r²SCAN+SOC run on MgZn2Ir (Fm-3m, #225) finished: density of states within about 0.2 eV of the Fermi level = 0.363 states/eV per atom, mean Fermi velocity = 8.111 10⁵ m/s
PBEsol run on LaTiPd2 (P4/mmm, #123) finished: density of states within about 0.2 eV of the Fermi level = 0.896 states/eV per atom, mean Fermi velocity = 3.715 10⁵ m/s, Drude plasma energy (mean over directions) = 4.822 eV, Drude plasma energy (in the basal plane) = 5.327 eV, Drude plasma energy (along c) = 3.604 eV, resistivity times mean free path, ρλ (mean over directions) = 10.22 10⁻¹⁶ Ω m²
HSE06 run on ScIrSi (P-62m) finished: calculated band gap = 0.0 eV
r2SCAN run on SrLuZn2Ga2 (P-3m1, #164) finished: calculated band gap = 0.0 eV
vdW-DF-cx run on Lu3Ni2O6 (I4/mmm, #139) (remark: doubtful: it includes the strain energy of another functional's geometry) finished: formation energy = -2.7 eV/atom
r²SCAN+rVV10 run on Sn3Te4 (R-3m, #166) finished: lowest optical phonon at the zone centre (negative if imaginary) = 26.01 cm⁻¹
vdW-DF-cx run on Au7Si (Fm-3m, #225) finished: volume = 17 Å³/atom
PBEsol run on Sc2In2C (R-3m, #166) (remark: without LO-TO splitting) finished: highest zone-center phonon frequency = 500 cm-1
SOGGA run on ScSnO2 (R-3m, #166), on the lattice of InSnO2 finished: calculated band gap = 0.0 eV
vdW-DF3-opt1 run on ZrTe (P4/nmm, #129), +2.4% biaxial strain in the (001) plane finished: energy relative to the unstrained cell = 16.08 meV/atom, mean in-plane stress, positive in tension = 4.086 GPa
HSE06 run on ordered In0.25Al0.75Sb0.5As0.5 (P3m1, #156) finished: calculated smallest direct gap = 0.417 eV
r2SCAN run on AgAu3Sn (Cm, #8) finished: density of states within about 0.4 eV of the Fermi level = 0.291 states/eV per atom, highest zone-centre vibration of the computed cell = 126.1 cm⁻¹, energy of mixing from Ag4Sn and Au4Sn in the I4/m structure = -34.39 meV/atom
HSE06 run on MgLiN (P42/mmc, #131) (remark: doubtful: it includes the strain energy of another functional's geometry) finished: formation energy = -0.5 eV/atom
vdW-DF2 run on CaLaMg4 (Immm, #71) finished: volume = 30 Å³/atom
vdW-DF3-opt2 run on ordered Mg0.75Cd0.25Te0.75S0.25 (R3m, #160) finished: formation energy = -0.9 eV/atom
PBEsol run on Hf4ZnSnO2 (P-6m2) finished: density of states within about 0.2 eV of the Fermi level = 0.594 states/eV per atom, shear modulus (Hill average) = 49.75 GPa, Young's modulus (Hill average) = 133.9 GPa, elastic constant C11 = 201.9 GPa, elastic constant C12 = 83.66 GPa, elastic constant C13 = 134.0 GPa